At the HSE06 hybrid DFT level, the (10-10) surface of LaPdCd in P-62m (6.6 Å film) shows a density of states within about 0.2 eV of the Fermi level of 0.616 states/eV per atom.
According to SCAN, Pb substituting for Ta in TaSi2 in P3212 (1 in 9) (remark: doubtful: it includes the strain energy of another functional's geometry) has a substitution energy of 6.54 eV.